First-principles data

4H-SiC, chlorine substituting for carbon, 4H polytype, charge +2, spin 1/2, on the hexagonal site of C, about Cs symmetry, nucleus: C with 4 Si at 1.83 to 1.90 Å, 1.83 Å from the atom with the most spin, mean of 2 alike; HSE06; smallest-magnitude principal component of the carbon-13 HFC tensor 12.8 MHz; ¹³C hyperfine tensor eigenvalue with the second-largest absolute value 12.9 MHz; largest-magnitude principal value of the ¹³C hyperfine tensor 19.8 MHz; core-polarization correction to the ¹³C Fermi-contact hyperfine coupling -0.82 MHz